DFT results

compound, symmetry, method, remark, energy of mixing from GaAlP2 and InAlP2 in the R3m structure [meV/atom]
monoclinic Al₃Ga₂InP₆, "Cm, no. 8", PW91, doubtful: it includes the strain energy of another functional's geometry, -1.047